Within HSE06 + spin-orbit coupling, electrons in VO(AsO4) (Pnma) (remark: The electrons are so heavy that they may hop rather than move in bands, which the calculation assumes) is found to have a (S²σ/τ)_max at T = 300 K of 9.4 ×10¹⁰ W/(m K² s), a (S²σ/τ)_max at T = 600 K of 12 ×10¹⁰ W/(m K² s) and a (S²σ/τ)_max at T = 900 K of 13 ×10¹⁰ W/(m K² s).
orthorhombic CsI2Br (Pnma, No. 62) was studied in r2SCAN+rVV10, where its rms displacement of Br along the a axis at 298 K equals 0.180 Å, its RMS atomic displacement (Br, b axis, 298 K) equals 0.204 Å and its root-mean-square displacement of bromine along the c axis at 298 K equals 0.190 Å.
Within r2SCAN, orthorhombic ZrFeSi (zirconium iron silicide) (Pnma, No. 62) is found to have a pressure derivative of the highest mode frequency of 4.0 cm-1/GPa, a Grueneisen coefficient of the highest-lying vibrational mode of 1.55, a lowest mode Grüneisen parameter γi, excluding modes below 50 cm-1 of 1.3 and a K0 of 150 GPa.
Within r2SCAN, tetragonal WSi2 (at 300 K) is found to have a median free path ℓ of the phonons that carry heat of 68 nm, a median vg of heat-carrying phonons of 3.6 km s⁻¹ and a median relaxation time of heat-carrying phonons of 18 ps.